Task: estimate the RPBE result for a B-on-Al substitution in NiAl (Pm-3m, #221) (remark: not checked against measurements).
Answer: E_f − E_f,min for B sites, Ni-rich limit bounded by zero native defect formation energy 0.00 eV, E_f − E_f,min for B sites, Al-rich limit bounded by zero native defect formation energy 0.31 eV and formation energy relative to the most stable B site, at the midpoint of the chemical potential range 0.00 eV

Task: estimate the DFT (PBEsol) result for the B interstitial in Ir (Fm-3m, #225) (remark: not checked against measurements).
Answer: defect formation energy relative to the lowest-energy B site 0.00 eV

Task: estimate the DFT (r2SCAN) result for a B-on-Si substitution in Ni2Si (Pnma, #62) (remark: not checked against measurements).
Answer: E_f − E_f,min for B sites, Ni-rich limit bounded by zero native defect formation energy 0.00 eV, E_f − E_f,min for B sites, Si-rich limit bounded by zero native defect formation energy 0.37 eV and formation energy relative to the most stable B site, at the midpoint of the chemical potential range 0.00 eV

Q: What does DFT (PBEsol) give for interstitial B in TiSi2 (Cmcm) (remark: not checked against measurements)?
A: The E_f − E_f,min for B sites, Ti-rich limit bounded by zero native defect formation energy is 2.60 eV, the E_f − E_f,min for B sites, Si-rich limit bounded by zero native defect formation energy is 1.34 eV and the formation energy relative to the most stable B site, at the midpoint of the chemical potential range is 1.97 eV.

Task: estimate the DFT (r2SCAN) result for the B interstitial in Au (Fm-3m, #225) (remark: not checked against measurements).
Answer: defect formation energy relative to the lowest-energy B site 0.00 eV

Task: estimate the DFT (PBEsol) result for the B interstitial in RhSi (Pnma, #62) (remark: not checked against measurements).
Answer: E_f − E_f,min for B sites, Rh-rich limit bounded by zero native defect formation energy 1.70 eV, E_f − E_f,min for B sites, Si-rich limit bounded by zero native defect formation energy 0.00 eV and formation energy relative to the most stable B site, at the midpoint of the chemical potential range 0.20 eV

Task: estimate the DFT (r2SCAN) result for off-center B on Mo's site in Mo3Si (Pm-3n) (remark: not checked against measurements).
Answer: E_f − E_f,min for B sites, Mo-rich limit bounded by zero native defect formation energy 2.95 eV, E_f − E_f,min for B sites, Si-rich limit bounded by zero native defect formation energy 0.00 eV and formation energy relative to the most stable B site, at the midpoint of the chemical potential range 1.00 eV

Task: estimate the DFT (r2SCAN) result for the B interstitial in ZrSi2 (Cmcm, #63) (remark: not checked against measurements).
Answer: E_f − E_f,min for B sites, Zr-rich limit bounded by zero native defect formation energy 3.10 eV, E_f − E_f,min for B sites, Si-rich limit bounded by zero native defect formation energy 1.53 eV and formation energy relative to the most stable B site, at the midpoint of the chemical potential range 2.31 eV

Task: estimate the RPBE result for the B interstitial in NiSi2 (Fm-3m, #225) (remark: not checked against measurements; the real crystal may never be dilute in its defects).
Answer: E_f − E_f,min for B sites, Ni-rich limit bounded by zero native defect formation energy 1.77 eV, E_f − E_f,min for B sites, Si-rich limit bounded by zero native defect formation energy 2.34 eV and formation energy relative to the most stable B site, at the midpoint of the chemical potential range 1.68 eV